compound	case	functional	remark	result
Y at an Ti site in a-TiN	avg. over sites	DFT (r2SCAN)	not checked against measurements; a learned potential made the glass; sites were chosen for an easy hop of the host's atom	impurity–vacancy binding energy with a neighboring V_Ti (positive values mean attraction) 0.31 eV; vacancy-mediated migration barrier into an adjacent Ti vacancy 0.98 eV; ΔE_a vs Ti self-diffusion, vacancy hop (barrier difference − binding) -0.67 eV
Mg at an Ti site in a-TiSi	avg. over sites	DFT (r2SCAN)	not checked against measurements; a learned potential made the glass; some hops differ from the host atom's; sites were chosen for an easy hop of the host's atom	impurity–vacancy binding energy with a neighboring V_Ti (positive values mean attraction) 0.19 eV; ΔE_a vs Ti self-diffusion, vacancy hop (barrier difference − binding) -0.74 eV
W at an Ti site in a-Ti₄₂Si₈N₅₀	avg. over sites	RPBE on r2SCAN geometries	not checked against measurements; a learned potential made the glass; sites were chosen for an easy hop of the host's atom	impurity–vacancy binding energy with a neighboring V_Ti (positive values mean attraction) 0.07 eV; vacancy-mediated migration barrier into an adjacent Ti vacancy 1.52 eV
Rh on Ti's site in amorphous Ti42Si8N50	mean over sites	DFT (r2SCAN)	not checked against measurements; a learned potential made the glass; some hops don't start from their lowest state; some hops differ from the host atom's; sites were chosen for an easy hop of the host's atom	impurity–vacancy binding energy with a neighboring V_Ti (positive values mean attraction) -0.15 eV
La on Ti's site in amorphous TiN	mean over sites	DFT (r2SCAN)	not checked against measurements; a learned potential made the glass; some hops differ from the host atom's; sites were chosen for an easy hop of the host's atom	impurity–vacancy binding energy with a neighboring V_Ti (positive values mean attraction) 0.63 eV; ΔE_a vs Ti self-diffusion, vacancy hop (barrier difference − binding) -1.19 eV
P on Ti's site in amorphous Ti42C17N41	mean over sites	DFT (r2SCAN)	not checked against measurements; a learned potential made the glass; some hops differ from the host atom's; sites were chosen for an easy hop of the host's atom	impurity–vacancy binding energy with a neighboring V_Ti (positive values mean attraction) 0.61 eV; ΔE_a vs Ti self-diffusion, vacancy hop (barrier difference − binding) 0.00 eV
Al on Ti's site in amorphous TiSi	mean over sites	PBEsol on r2SCAN geometries	not checked against measurements; a learned potential made the glass; some hops differ from the host atom's; sites were chosen for an easy hop of the host's atom	impurity–vacancy binding energy with a neighboring V_Ti (positive values mean attraction) -0.05 eV
Cu at an Ti site in a-TiB₂	avg. over sites	PBEsol on r2SCAN geometries	not checked against measurements; a learned potential made the glass; some hops differ from the host atom's; sites were chosen for an easy hop of the host's atom	impurity–vacancy binding energy with a neighboring V_Ti (positive values mean attraction) 0.05 eV; ΔE_a vs Ti self-diffusion, vacancy hop (barrier difference − binding) -1.30 eV
Si at an Ti site in a-TiN	avg. over sites	DFT (r2SCAN)	not checked against measurements; a learned potential made the glass; sites were chosen for an easy hop of the host's atom	impurity–vacancy binding energy with a neighboring V_Ti (positive values mean attraction) 0.40 eV; vacancy-mediated migration barrier into an adjacent Ti vacancy 0.98 eV; ΔE_a vs Ti self-diffusion, vacancy hop (barrier difference − binding) -0.76 eV
Na on Ti's site in amorphous Ti42Si8N50	mean over sites	PBEsol on r2SCAN geometries	not checked against measurements; a learned potential made the glass; some hops differ from the host atom's; some hops don't start from their lowest state; sites were chosen for an easy hop of the host's atom	impurity–vacancy binding energy with a neighboring V_Ti (positive values mean attraction) -0.34 eV
Mo at an Ti site in a-TiN	avg. over sites	PBEsol on r2SCAN geometries	not checked against measurements; a learned potential made the glass; sites were chosen for an easy hop of the host's atom	impurity–vacancy binding energy with a neighboring V_Ti (positive values mean attraction) -0.05 eV
Si at an Ti site in a-Ti₄₂Si₈N₅₀	avg. over sites	RPBE on r2SCAN geometries	not checked against measurements; a learned potential made the glass; some hops differ from the host atom's; sites were chosen for an easy hop of the host's atom	impurity–vacancy binding energy with a neighboring V_Ti (positive values mean attraction) 0.26 eV
Si at an Ti site in a-Ti₃₅Al₁₅N₅₀	avg. over sites	DFT (r2SCAN)	not checked against measurements; a learned potential made the glass; some hops don't start from their lowest state; sites were chosen for an easy hop of the host's atom	impurity–vacancy binding energy with a neighboring V_Ti (positive values mean attraction) 0.54 eV; vacancy-mediated migration barrier into an adjacent Ti vacancy 1.16 eV; ΔE_a vs Ti self-diffusion, vacancy hop (barrier difference − binding) -0.01 eV
Zr at an Ti site in a-Ti₄₂C₁₇N₄₁	avg. over sites	PBEsol on r2SCAN geometries	not checked against measurements; a learned potential made the glass; some hops differ from the host atom's; sites were chosen for an easy hop of the host's atom	impurity–vacancy binding energy with a neighboring V_Ti (positive values mean attraction) 0.22 eV; ΔE_a vs Ti self-diffusion, vacancy hop (barrier difference − binding) -0.59 eV
Pd at an Ti site in a-Ti₄₂C₁₇N₄₁	avg. over sites	RPBE on r2SCAN geometries	not checked against measurements; a learned potential made the glass; some hops differ from the host atom's; sites were chosen for an easy hop of the host's atom	impurity–vacancy binding energy with a neighboring V_Ti (positive values mean attraction) 0.04 eV
W at an Ti site in a-Ti₃₅Al₁₅N₅₀	avg. over sites	DFT (r2SCAN)	not checked against measurements; a learned potential made the glass; some hops differ from the host atom's; sites were chosen for an easy hop of the host's atom	impurity–vacancy binding energy with a neighboring V_Ti (positive values mean attraction) 0.03 eV; ΔE_a vs Ti self-diffusion, vacancy hop (barrier difference − binding) 0.10 eV